Simulation summary

Calculations on trigonal Hf3ZrCN3 in P3m1, No. 156 with PET-OMat-S (machine-learned potential) yield an E_f of -1.5 eV per atom.
Calculations on tetragonal AgBS2 in I-42d, No. 122 with SevenNet-l3i5 (machine-learned potential) yield a compression modulus of 88 GPa.
With HSE, we obtain for monoclinic Au2InAlS2Se2 in C2, No. 5 a length of lattice vector a of 8.190 Å, a lattice parameter b of 11.56 Å, a c-axis length of 5.862 Å, a mass density of 6.165 g/cm^3, an average distance from each atom to its closest neighbor of 2.363 Å and a β (conventional cell) of 132.6 degrees.
With GGA-PBEsol, we obtain for orthorhombic TiNi2 in Cmcm, No. 63 (uniaxial [010] strain of +2%, laterally clamped) a theoretical VBM–CBM gap of 0.0 eV.